At the r2SCAN+U level, CrNbO4 (I41md) (at 600 K) shows a single-grain lattice thermal conductivity κ_l (a axis, 100 nm grain) of 3.5 W/m·K, a κ_L along b in a single 100 nm grain of 3.5 W/m·K and a lattice thermal conductivity along the c axis within a single 100 nm grain of 4.4 W/m·K.
At the r2SCAN level, MgAl2GeN4 (I-42m) (at 600 K) shows a single-grain lattice thermal conductivity κ_l (a axis, 100 nm grain) of 23 W/m·K, a κ_L along b in a single 100 nm grain of 23 W/m·K and a lattice thermal conductivity along the c axis within a single 100 nm grain of 21 W/m·K.